Compound & Case & Functional & Remark & Shift of the vacuum level from the unmodified surface (against the potential deep in the slab) [eV] \\
\hline
a rearranged form of bare β-Si3N4(0001), after replacing 0.7 N per nm² by 3 Cl each & 1.50 nm² cell & rev-vdW-DF2//r²SCAN+rVV10 & a rebuilt layer, which a real surface needn't reach & 0.15 \\
wurtzite ZnO(101̄0) (initially clean) at a coverage of 0.7 HBr/nm² & in-plane supercell area: 1.34 nm2 & HSE06//r²SCAN+rVV10 & - & 0.14 \\
initially clean bixbyite In₂O₃(111) after adsorption of 10.1 HF/nm² & in-plane supercell area: 1.78 nm2 & rev-vdW-DF2//r²SCAN+rVV10 & a rebuilt layer, which a real surface needn't reach & 0.48 \\
a rearranged form of amorphous Al2O3 with OH, after adsorbing 7.2 HCl per nm² & 1.11 nm² cell & r²SCAN+rVV10 & a rebuilt layer, which a real surface needn't reach; one patch of a glass that a learned potential made & 1.81 \\
MgO(111) pre-fluorinated to 13.1 bridging F/nm², with 1.1 O/nm² subsequently replaced at 2 F per O & in-plane supercell area: 0.92 nm2 & RPBE//r²SCAN+rVV10 & a rebuilt layer, which a real surface needn't reach & 1.20 \\
Ge(100)-p(2×2) + 3.1 Br/nm², adsorbed on the bare buckled-dimer surface & in-plane supercell area: 1.28 nm2 & RPBE//r²SCAN+rVV10 & r2SCAN+rVV10 missed its lab check on level shifts & 0.75 \\
Si(111), each top Si atom capped by one Cl, after adsorption of 3.5 Cl nm⁻² & in-plane supercell area: 1.15 nm2 & RPBE//r²SCAN+rVV10 & a rebuilt layer, which a real surface needn't reach; r2SCAN+rVV10 missed its lab check on level shifts & 0.22 \\
AlN(10-10), with one NH2 on each top Al and one H on each top N, after replacing 4.3 NH2 per nm² by Cl & in-plane supercell area: 0.93 nm2 & r²SCAN+rVV10 & - & 0.65 \\